Computed values

We ran DFT-r2SCAN on the Ta-Mo-Ir compound Ta6Mo5Ir (Immm, no. 71) and found that its K_0 is 251 GPa.